Calculated properties

r2SCAN+rVV10//rev-vdW-DF2 gives the reaction step from Al(CH3)3I* and MoO2I* to Al(CH3)2I* and MoO2(CH3)I* on the Mo(321) facet (remark: the same calculation in rev-vdW-DF2 missed its lab check; only an estimate, as no saddle converged; further bonds break past the saddle) an activation energy relative to the separately adsorbed reactants of 1.29 eV.
optB88-vdW//rev-vdW-DF2 predicts that cyclo[C(C(C)(CH3))CHCHC(CH2)CHCH]* + O* → cyclo[C(C(C)(CH3))CHCHC(CH)CHCH]* + OH* on Ru(10-11) (remark: the same calculation in rev-vdW-DF2 missed its lab check) has an activation energy relative to the separately adsorbed reactants of 1.40 eV.